{"formula": "Li3PS4", "sg": "Pmn21", "case": "electrons", "xc": "HSE06+SOC", "S at carrier concentration 1e+18 cm⁻³ and T = 900 K [μV K⁻¹]": -726, "S at carrier concentration 1e+19 cm⁻³ and T = 900 K [μV K⁻¹]": -527, "S at carrier concentration 1e+20 cm⁻³ and T = 900 K [μV K⁻¹]": -330, "S at carrier concentration 1e+21 cm⁻³ and T = 900 K [μV K⁻¹]": -138}
{"formula": "MgCr2S4", "sg": "Fd-3m", "case": "at a temperature of 300 K", "xc": "r2SCAN meta-GGA", "phonon frequency at 50% of cumulative κ_lat (grain size 100 nm) [cm⁻¹]": 95, "phonon frequency at 90% of cumulative κ_lat (grain size 100 nm) [cm⁻¹]": 235}
{"formula": "CaPdPb", "sg": "P-62m", "xc": "PBEsol+SOC", "temperature coefficient of resistance (TCR) at 300 K [% per K]": 0.34, "volume resistivity at 77 K [μΩ·cm]": 9.4, "electrical resistivity ρ at 300 K of a 8 nm wire oriented along the most favourable of the three axes [μΩ·cm]": 63, "current-weighted average electron MFP ⟨ℓ⟩ at 300 K [nm]": 6.5, "Drude relaxation time at 300 K [fs]": 12, "electronic contribution to the thermal conductivity at 300 K (Wiedemann–Franz law) [W/m-K]": 17}
{"formula": "tetragonal SiS2", "sg": "I-42d", "case": "at 300 K", "xc": "r2SCAN meta-GGA", "phonon thermal conductivity along the a axis [W/m-K]": 14, "b-axis lattice thermal conductivity [W/m-K]": 14, "lattice thermal conductivity along [001] [W/m-K]": 17}